[DFT (r2SCAN)] Cr₂MoZrC₂ (P4mm): lattice constant a = 3.160 Å, lattice constant c = 7.090 Å, density = 7.393 g/cm³, mean distance to the nearest neighbour = 2.011 Å, mean distance from Zr to its 5 nearest neighbours = 2.233 Å
[DFT (PBEsol)] Cr₂Ti₆C₃N₅ (P1), phosphorus substitutional on nitrogen (site 4 of 5), 1 in 10: lattice constant a = 3.018 Å, lattice constant b = 6.699 Å, lattice constant c = 7.961 Å, mean distance from the doped site to its 6 nearest neighbours = 2.291 Å, change in volume per atom = 3.883 %